DFT results

crystal & case & functional & result \\
\hline
solid Zn(C11H22N2PS2)2 (C11H22N2PS2 has SMILES CC(C)P([S-])(=NC(=S)N1CCCC1)C(C)C) & molecular crystal, P21/c, Z = 4 (primitive cell), ordered model of the disordered structure & rev-vdW-DF2 & average Zn–S bond length 2.336 Å; shortest intermolecular S···H distance 2.65 Å; shortest intermolecular H···H distance 2.10 Å; shortest intermolecular C···H distance 2.72 Å; shortest intermolecular Zn···C distance 4.18 Å \\
solid Zn2(C7H12NS2)4 (C7H12NS2 has SMILES CC1CCN(C(=S)[S-])CC1) & molecular crystal, space group P-1, 1 formula unit per primitive cell & rev-vdW-DF2 & average Zn–S bond length 2.366 Å; shortest intermolecular S···H distance 2.77 Å; shortest intermolecular H···H distance 2.12 Å; shortest intermolecular S···C distance 3.51 Å; shortest intermolecular Zn···C distance 4.27 Å \\